Computed values

hydroxylated α-Al2O3(0001), with 15.3 bridging OH per nm², Cl atom (in Cl2HHfO; bonded to Hf; accepting an H bond from O; Cl-Hf 2.46 Å) of the adsorbed product of the step O-HfCl3* + H2O → O-HfCl2(OH)* + HCl (earlier: HfCl4 binds at O-H and loses Cl as HCl), coverage 0.73 per nm² by HSE06 ΔSCF on r²SCAN+rVV10 geometries (remark: not checked against measurements; the product may have lower forms) → ΔE_B(Cl 2p3/2) relative to Hf-bonded Cl in HfCl4 gas -3.60 eV
SiO2 (amorphous, 4.1 surface OH per nm²), Cl atom (in C2H6ClSi; bonded to Si; accepting an H bond from O) of the adsorbed product of the step O-H* + SiMe3Cl → O-SiMe2Cl* + CH4, adsorbate coverage of 0.69 per nm² by PBEsol ΔSCF on r²SCAN+rVV10 geometries (remark: not checked against measurements; one small patch, and a learned potential made the glass; the surface is metastable, as it has a lower form; the product may have lower forms) → core-level shift (CLS) of Cl 2p3/2 with respect to Cl bound to Si in the free chlorotrimethylsilane molecule 0.29 eV